{"compound": "Al₃As₈Ga₃In₂", "space_group": "No. 156", "system": "under biaxial strain of -0.8% in the (101̄0) plane", "method": "PET-OMat-S (machine-learned potential)", "energy relative to the unstrained cell [meV/atom]": 1.219, "mean in-plane stress, positive in tension [GPa]": -0.985}
{"compound": "Al₃CoW₂", "space_group": "No. 166", "system": "under biaxial strain of -1.5% in the (0001) plane", "method": "PET-OMAD-S (machine-learned potential)", "energy relative to the unstrained cell [meV/atom]": 7.748, "mean in-plane stress, positive in tension [GPa]": -6.297}